Simulation summary

an amorphous solid of 20.0% Ge, 8.0% Se, 72.0% Te by atoms was studied in r2SCAN+rVV10 (remark: a learned potential made the glass; this method failed its lab check; its conductivities tend to be low), where its Allen-Feldman thermal conductivity (100 K) equals 0.121 W/(m K), its Allen-Feldman thermal conductivity (150 K) equals 0.125 W/(m K), its Allen-Feldman thermal conductivity (200 K) equals 0.127 W/(m K), its Allen-Feldman thermal conductivity (250 K) equals 0.128 W/(m K), its Allen-Feldman thermal conductivity (400 K) equals 0.129 W/(m K) and its Allen-Feldman thermal conductivity (500 K) equals 0.129 W/(m K).

amorphous Si0.61La0.39O1.31N0.33 was studied in r2SCAN+rVV10 (remark: a learned potential made the glass; this method failed its lab check; its conductivities tend to be low), where its Allen-Feldman thermal conductivity (100 K) equals 0.349 W/(m K), its Allen-Feldman thermal conductivity (150 K) equals 0.467 W/(m K), its Allen-Feldman thermal conductivity (200 K) equals 0.551 W/(m K), its Allen-Feldman thermal conductivity (250 K) equals 0.612 W/(m K), its Allen-Feldman thermal conductivity (400 K) equals 0.718 W/(m K) and its Allen-Feldman thermal conductivity (500 K) equals 0.756 W/(m K).

Within r2SCAN+rVV10, amorphous Ta2O5–TiO2–GeO2–HfO2 (50.4 mol% Ta2O5, 19.5 mol% TiO2, 18 mol% GeO2, 12 mol% HfO2) (remark: a learned potential made the glass; this method failed its lab check; its conductivities tend to be low) is found to have a Allen-Feldman thermal conductivity (600 K) of 0.839 W/(m K).

Within r2SCAN+rVV10, amorphous SiO2–CaO–ZrO2 (58 mol% SiO2, 33 mol% CaO, 9 mol% ZrO2) (remark: a learned potential made the glass; this method failed its lab check; its conductivities tend to be low) is found to have a Allen-Feldman thermal conductivity (100 K) of 0.437 W/(m K), a Allen-Feldman thermal conductivity (150 K) of 0.589 W/(m K), a Allen-Feldman thermal conductivity (200 K) of 0.686 W/(m K), a Allen-Feldman thermal conductivity (250 K) of 0.753 W/(m K), a Allen-Feldman thermal conductivity (400 K) of 0.867 W/(m K) and a Allen-Feldman thermal conductivity (500 K) of 0.907 W/(m K).

amorphous Sb9Se91 (at.%) was studied in r2SCAN+rVV10 (remark: a learned potential made the glass; this method failed its lab check; its conductivities tend to be low), where its Allen-Feldman thermal conductivity (100 K) equals 0.125 W/(m K), its Allen-Feldman thermal conductivity (150 K) equals 0.130 W/(m K), its Allen-Feldman thermal conductivity (200 K) equals 0.132 W/(m K), its Allen-Feldman thermal conductivity (250 K) equals 0.133 W/(m K), its Allen-Feldman thermal conductivity (400 K) equals 0.134 W/(m K) and its Allen-Feldman thermal conductivity (500 K) equals 0.135 W/(m K).

Within r2SCAN+rVV10, amorphous As39Te9Se52 (at.%) (remark: a learned potential made the glass; this method failed its lab check; its conductivities tend to be low) is found to have a Allen-Feldman thermal conductivity (600 K) of 0.151 W/(m K).

Within r2SCAN+rVV10, amorphous Si95B5 oxide (remark: a learned potential made the glass; this method failed its lab check; its conductivities tend to be low) is found to have a Allen-Feldman thermal conductivity (100 K) of 0.471 W/(m K), a Allen-Feldman thermal conductivity (150 K) of 0.657 W/(m K), a Allen-Feldman thermal conductivity (200 K) of 0.787 W/(m K), a Allen-Feldman thermal conductivity (250 K) of 0.882 W/(m K), a Allen-Feldman thermal conductivity (400 K) of 1.05 W/(m K) and a Allen-Feldman thermal conductivity (500 K) of 1.11 W/(m K).

amorphous In11Sn7S82 was studied in r2SCAN+rVV10 (remark: a learned potential made the glass; this method failed its lab check; its conductivities tend to be low), where its Allen-Feldman thermal conductivity (100 K) equals 0.161 W/(m K), its Allen-Feldman thermal conductivity (150 K) equals 0.179 W/(m K), its Allen-Feldman thermal conductivity (200 K) equals 0.187 W/(m K), its Allen-Feldman thermal conductivity (250 K) equals 0.191 W/(m K), its Allen-Feldman thermal conductivity (400 K) equals 0.196 W/(m K) and its Allen-Feldman thermal conductivity (500 K) equals 0.198 W/(m K).

Within r2SCAN+rVV10, amorphous TiO2–HfO2–Ta2O5 (62.3 mol% TiO2, 28.4 mol% HfO2, 9.3 mol% Ta2O5) (remark: a learned potential made the glass; this method failed its lab check; its conductivities tend to be low) is found to have a Allen-Feldman thermal conductivity (600 K) of 1.11 W/(m K).

amorphous C73H27 at 2.521 g/cm³ was studied in r2SCAN+rVV10 (remark: a learned potential made the glass; the glass is under strong stress; this method failed its lab check; its conductivities tend to be low), where its Allen-Feldman thermal conductivity (600 K) equals 2.45 W/(m K).

amorphous SiO1.58N0.28 was studied in r2SCAN+rVV10 (remark: a learned potential made the glass; this method failed its lab check; its conductivities tend to be low), where its Allen-Feldman thermal conductivity (100 K) equals 0.450 W/(m K), its Allen-Feldman thermal conductivity (150 K) equals 0.651 W/(m K), its Allen-Feldman thermal conductivity (200 K) equals 0.796 W/(m K), its Allen-Feldman thermal conductivity (250 K) equals 0.904 W/(m K), its Allen-Feldman thermal conductivity (400 K) equals 1.10 W/(m K) and its Allen-Feldman thermal conductivity (500 K) equals 1.17 W/(m K).

amorphous ZrO2–SiO2–HfO2 (51 mol% ZrO2, 35 mol% SiO2, 14 mol% HfO2) was studied in r2SCAN+rVV10 (remark: a learned potential made the glass; this method failed its lab check; its conductivities tend to be low), where its Allen-Feldman thermal conductivity (600 K) equals 0.931 W/(m K).

Within r2SCAN+rVV10, amorphous Ge19Sb49Te32 (at.%) (remark: a learned potential made the glass; this method failed its lab check; its conductivities tend to be low) is found to have a Allen-Feldman thermal conductivity (100 K) of 0.154 W/(m K), a Allen-Feldman thermal conductivity (150 K) of 0.161 W/(m K), a Allen-Feldman thermal conductivity (200 K) of 0.163 W/(m K), a Allen-Feldman thermal conductivity (250 K) of 0.164 W/(m K), a Allen-Feldman thermal conductivity (400 K) of 0.165 W/(m K) and a Allen-Feldman thermal conductivity (500 K) of 0.166 W/(m K).

Within r2SCAN+rVV10, amorphous ZnO-In2O3 (molar ratio 88.9:11.1) (remark: a learned potential made the glass; this method failed its lab check; its conductivities tend to be low) is found to have a Allen-Feldman thermal conductivity (100 K) of 0.482 W/(m K), a Allen-Feldman thermal conductivity (150 K) of 0.610 W/(m K), a Allen-Feldman thermal conductivity (200 K) of 0.695 W/(m K), a Allen-Feldman thermal conductivity (250 K) of 0.751 W/(m K), a Allen-Feldman thermal conductivity (400 K) of 0.835 W/(m K) and a Allen-Feldman thermal conductivity (500 K) of 0.859 W/(m K).

Within r2SCAN+rVV10, amorphous HfO2–ZrO2–SiO2 (50 mol% HfO2, 31 mol% ZrO2, 19 mol% SiO2) (remark: a learned potential made the glass; this method failed its lab check; its conductivities tend to be low) is found to have a Allen-Feldman thermal conductivity (600 K) of 0.952 W/(m K).

Within r2SCAN+rVV10, amorphous As43Te32Se25 (at.%) (remark: a learned potential made the glass; this method failed its lab check; its conductivities tend to be low) is found to have a Allen-Feldman thermal conductivity (600 K) of 0.133 W/(m K).

Within r2SCAN+rVV10, amorphous Ag21Ge9As23Se47 (at.%) (remark: a learned potential made the glass; this method failed its lab check; its conductivities tend to be low) is found to have a Allen-Feldman thermal conductivity (100 K) of 0.171 W/(m K), a Allen-Feldman thermal conductivity (150 K) of 0.181 W/(m K), a Allen-Feldman thermal conductivity (200 K) of 0.185 W/(m K), a Allen-Feldman thermal conductivity (250 K) of 0.187 W/(m K), a Allen-Feldman thermal conductivity (400 K) of 0.190 W/(m K) and a Allen-Feldman thermal conductivity (500 K) of 0.190 W/(m K).

Within r2SCAN+rVV10, amorphous HfO2–SrO–Al2O3–BaO (53.3 mol% HfO2, 24.4 mol% SrO, 11.1 mol% Al2O3, 11.1 mol% BaO) (remark: a learned potential made the glass; this method failed its lab check; its conductivities tend to be low) is found to have a Allen-Feldman thermal conductivity (100 K) of 0.341 W/(m K), a Allen-Feldman thermal conductivity (150 K) of 0.451 W/(m K), a Allen-Feldman thermal conductivity (200 K) of 0.533 W/(m K), a Allen-Feldman thermal conductivity (250 K) of 0.592 W/(m K), a Allen-Feldman thermal conductivity (400 K) of 0.687 W/(m K) and a Allen-Feldman thermal conductivity (500 K) of 0.717 W/(m K).

Within r2SCAN+rVV10, amorphous Ta2O5–Bi2O3–Nb2O5 (50 mol% Ta2O5, 26 mol% Bi2O3, 24 mol% Nb2O5) (remark: a learned potential made the glass; this method failed its lab check; its conductivities tend to be low) is found to have a Allen-Feldman thermal conductivity (600 K) of 0.717 W/(m K).

amorphous Ge25As14Sb17Se44 (at.%) was studied in r2SCAN+rVV10 (remark: a learned potential made the glass; this method failed its lab check; its conductivities tend to be low), where its Allen-Feldman thermal conductivity (100 K) equals 0.154 W/(m K), its Allen-Feldman thermal conductivity (150 K) equals 0.163 W/(m K), its Allen-Feldman thermal conductivity (200 K) equals 0.167 W/(m K), its Allen-Feldman thermal conductivity (250 K) equals 0.169 W/(m K), its Allen-Feldman thermal conductivity (400 K) equals 0.171 W/(m K) and its Allen-Feldman thermal conductivity (500 K) equals 0.172 W/(m K).

Within r2SCAN+rVV10, amorphous Si0.61Ca0.39O0.72N0.59 (remark: a learned potential made the glass; this method failed its lab check; its conductivities tend to be low) is found to have a Allen-Feldman thermal conductivity (600 K) of 1.11 W/(m K).

Within r2SCAN+rVV10, amorphous HfO2–ZrO2–Y2O3–TiO2 (54.3 mol% HfO2, 30.9 mol% ZrO2, 6.4 mol% Y2O3, 8.5 mol% TiO2) (remark: a learned potential made the glass; this method failed its lab check; its conductivities tend to be low) is found to have a Allen-Feldman thermal conductivity (600 K) of 1.04 W/(m K).

Within r2SCAN+rVV10, amorphous Ga17Ge14Te12Se57 (at.%) (remark: a learned potential made the glass; this method failed its lab check; its conductivities tend to be low) is found to have a Allen-Feldman thermal conductivity (600 K) of 0.154 W/(m K).

Within r2SCAN+rVV10, amorphous Si89C6N5 (density 2.272 g/cm³) (remark: a learned potential made the glass; this method failed its lab check; its conductivities tend to be low) is found to have a Allen-Feldman thermal conductivity (100 K) of 0.432 W/(m K), a Allen-Feldman thermal conductivity (150 K) of 0.574 W/(m K), a Allen-Feldman thermal conductivity (200 K) of 0.654 W/(m K), a Allen-Feldman thermal conductivity (250 K) of 0.702 W/(m K), a Allen-Feldman thermal conductivity (400 K) of 0.763 W/(m K) and a Allen-Feldman thermal conductivity (500 K) of 0.780 W/(m K).